Simulation summary

- PtCu3 in Pm-3m, on the lattice of PtNi3: LDA (VWN) theoretical E_gap 0.00 eV; vs experiment: unstrained PtCu3 (ordered L1_2, Pm-3m): band gap 0 eV (metallic, no gap)